Computed values

ordered Ga<sub>0.75</sub>Al<sub>0.25</sub>P<sub>0.875</sub>As<sub>0.125</sub> in P3m1, no. 156 / HSE06 / computed E<sub>g</sub>: 2.05 eV
NaLuS2 in R-3m, +2.4% shear strain between [1-100] and [11-20] / PET-OMat-S (machine-learned potential) / lowest ω<sub>opt</sub>(Γ) (< 0 if imaginary): 110.1 1/cm
LiCrS<sub>2</sub> (lithium chromium sulfide) in P-3m1, no. 164 / LDA+U (remark: not the ground state) / net magnetization: 0.75 μB per atom
SnZn<sub>3</sub>O<sub>4</sub> (tin zinc oxide) in Cm, no. 8 / PBEsol / conduction-band effective mass: 0.61 m_0
alpha-BiNbO<sub>4</sub> / PBEsol / enthalpy of formation: -2.17 eV per atom
La2GaAlSe6 in C2/m / LDA / Se-site bond length averaged over the 2 nearest neighbours: 2.534 Å
rhombohedral KNbO<sub>3</sub>, +2% [11-20] uniaxial strain / GW (G₀W₀@LDA) / computed smallest direct gap: 4.447 eV
BaPbZr<sub>2</sub>O<sub>6</sub> (barium lead zirconium oxide) in Amm2, no. 38 / PBEsol / conduction-band effective mass: 0.62 m_0
ZnSnO3 in R3c / HSE06 / computed E<sub>g</sub>: 2.68 eV; vs experiment: band gap 3.4 eV
rutile HfO<sub>2</sub> / GW (G₀W₀@PBE) / computed smallest direct gap: 5.489 eV; vs experiment: HfO2 (phase not stated): smallest direct gap 5.9 eV
ordered W<sub>0.5</sub>Mo<sub>0.5</sub>Se<sub>2</sub>, nanosheet / LDA / electron affinity χ: 3.90 eV
ordered PtNiGe<sub>0.5</sub>Si<sub>1.5</sub> in Pm, no. 6 / SevenNet-0 (machine-learned potential) (remark: without LO-TO splitting) / maximum zone-center phonon frequency (no LO-TO splitting): 344 1/cm